Simulation summary

PbSrHf$_2$O$_6$ in P4mm | SevenNet-0 (machine-learned potential) | energy of formation -2.99 eV per atom
K$_4$SbTaO$_6$ in P3 | DFT (r2SCAN) | energy of formation -2.04 eV per atom